hexagonal Sr-Ag-In compound Sr₂Ag₃In₆ (P6̄2m) / HSE06 / density of states within about 0.4 eV of the Fermi level: 0.333 states/eV per atom
monoclinic TaMo₃S₄Se₄ (Pm), free-standing 2D crystal, 1-layer / LDA / calculated band gap: 0.00 eV